First-principles data

Crystal & System & Method & Remark & Result \\
\hline
Ti_3 on clean RuAl(110) & lowest flat-lying form & PBEsol & - & shortest Ti-Ti distance within the cluster 3.25 Å; shortest distance to a surface Ru atom 2.14 Å; net Bader charge on the cluster 2.27 e; net Hirshfeld spin moment on the cluster 0.0 μB; adhesion energy against the free cluster frozen in this shape (positive if bound) 16.28 eV \\
Ti_n (n = 3) on O-precovered Mo(110) (½ ML O in threefold hollows, 2×1 periodicity) & lowest form found, including any reaction with the surface & r2SCAN+rVV10 & it reacts with the surface, and a lower structure may well be missing & shortest Ti-Ti distance within the cluster 2.91 Å; shortest distance to a surface O atom 1.80 Å; net Bader charge on the cluster 4.87 e; net Hirshfeld spin moment on the cluster 0.0 μB; adhesion energy against the free cluster frozen in this shape (positive if bound) 15.80 eV \\